Calculations on rhombohedral CrThGeO₇ (R3m) with r²SCAN, of the electrons alone, at long wavelengths yield an optical index n of 1.672 and a linear birefringence of 0.031.
With r²SCAN, of the electrons alone, at long wavelengths, we obtain for orthorhombic Ca₂MgAsN (Ima2) an optical index n of 2.785 and a linear birefringence of 0.075.
Calculations on rhombohedral MgNb₂W₂O₁₂ (R3) with r²SCAN, of the electrons alone, at long wavelengths yield an optical index n of 2.329 and a linear birefringence of 0.084.
Calculations on YTaO4 (Cmc21) with r²SCAN, of the electrons alone, at long wavelengths yield an optical index n of 2.103 and a linear birefringence of 0.066.
With HSE06, of the electrons alone, at long wavelengths, we obtain for monoclinic lithium triniobate (P2₁/c) an optical index n of 2.175 and a linear birefringence of 0.097.
With r²SCAN, of the electrons alone, at long wavelengths, we obtain for cubic KTeO₃ (Fm3̄m) an optical index n of 2.785 and a linear birefringence of 0.000.
With r²SCAN, of the electrons alone, at long wavelengths, we obtain for orthorhombic Ca₂WO₅ (Pna2₁) an optical index n of 2.024 and a linear birefringence of 0.080.
With r²SCAN, of the electrons alone, at long wavelengths, we obtain for perovskite potassium metatantalate an optical index n of 2.216 and a linear birefringence of 0.000. Experimentally, it has a refractive index of 2.24 (cubic perovskite, at 633 nm, 298 K).
Calculations on rhombohedral PbHgO₂ (R3̄m) with r²SCAN, of the electrons alone, at long wavelengths yield an optical index n of 2.343 and a linear birefringence of 0.269.
With r²SCAN, of the electrons alone, at long wavelengths, we obtain for cubic rubidium tantalate an optical index n of 2.272 and a linear birefringence of 0.000.
Calculations on tetragonal Rb₂HgO₂ (I4/mmm) with r²SCAN, of the electrons alone, at long wavelengths yield an optical index n of 1.715 and a linear birefringence of 0.217.
Calculations on tetragonal Hg₃(SCN)Cl₂ (I4/mmm) with r²SCAN, of the electrons alone, at long wavelengths yield an optical index n of 2.150 and a linear birefringence of 0.582.
With PBEsol, of the electrons alone, at long wavelengths, we obtain for monoclinic Ho₂ZnTiO₆ (P2₁/m) an optical index n of 2.326 and a linear birefringence of 0.102.
With PBEsol, of the electrons alone, at long wavelengths, we obtain for AcGaO3 (Cm) an optical index n of 2.078 and a linear birefringence of 0.099.
With r²SCAN, of the electrons alone, at long wavelengths, we obtain for orthorhombic lithium magnesium germanate (Pmn2₁) an optical index n of 1.675 and a linear birefringence of 0.032.
With r²SCAN, of the electrons alone, at long wavelengths, we obtain for orthorhombic monolithium phosphate (Pna2₁) an optical index n of 1.496 and a linear birefringence of 0.017.
Calculations on BiSb3O6 (P-1) with r²SCAN, of the electrons alone, at long wavelengths yield an optical index n of 2.280 and a linear birefringence of 0.190.
With r²SCAN, of the electrons alone, at long wavelengths, we obtain for LiAlH4 (I-4) an optical index n of 1.494 and a linear birefringence of 0.015.
With r²SCAN, of the electrons alone, at long wavelengths, we obtain for K2UTiO6 (C2/m) an optical index n of 2.219 and a linear birefringence of 0.148.
Calculations on Sr2CdMoO6 (C2/m) with r²SCAN, of the electrons alone, at long wavelengths yield an optical index n of 2.170 and a linear birefringence of 0.019.
Calculations on trigonal lithium hexafluorohafnate (P3̄1m) with r²SCAN, of the electrons alone yield an optical index n of 1.493 and a linear birefringence of 0.007.
Calculations on monoclinic BiCuO₂ (P2₁/m) with r²SCAN, of the electrons alone, at long wavelengths yield an optical index n of 2.537 and a linear birefringence of 0.301.
With r²SCAN, of the electrons alone, at long wavelengths, we obtain for triclinic stannous monofluorophosphate (P1) an optical index n of 1.657 and a linear birefringence of 0.053.
Calculations on LaAuO3 (Pnma) with r²SCAN, of the electrons alone, at long wavelengths yield an optical index n of 2.377 and a linear birefringence of 0.353.
With r²SCAN, of the electrons alone, at long wavelengths, we obtain for monoclinic potassium dititanate (C2/m) an optical index n of 1.829 and a linear birefringence of 0.114.
Calculations on monoclinic Na₂BiInS₄ (P2/c) with r²SCAN, of the electrons alone, at long wavelengths yield an optical index n of 2.906 and a linear birefringence of 0.365.
Calculations on cubic LiPaF₆ (Fm3̄m) with r²SCAN, of the electrons alone, at long wavelengths yield an optical index n of 1.410 and a linear birefringence of 0.000.
With r²SCAN, of the electrons alone, at long wavelengths, we obtain for alpha-BIBO an optical index n of 1.819 and a linear birefringence of 0.166. Experiment gives it a refractive index of 1.9518 (at 589 nm, greatest principal value).
Calculations on Sr4Cl5F3 (Pm) with r²SCAN, of the electrons alone, at long wavelengths yield an optical index n of 1.675 and a linear birefringence of 0.017.
Calculations on parascandolaite (potassium trifluoromagnesate) with r²SCAN, of the electrons alone, at long wavelengths yield an optical index n of 1.420 and a linear birefringence of 0.000. Experiment gives KMgF3 (Pm-3m) a refractive index of 1.392 (at 589 nm).
With r²SCAN, of the electrons alone, at long wavelengths, we obtain for monoclinic potassium nitrite (Cm) an optical index n of 1.432 and a linear birefringence of 0.219. Experiment gives KNO2 (R-3m) a refractive index of 1.466 (at 589 nm, in the basal plane).
Calculations on NaN5 (Amm2) with r²SCAN, of the electrons alone, at long wavelengths yield an optical index n of 1.463 and a linear birefringence of 0.155.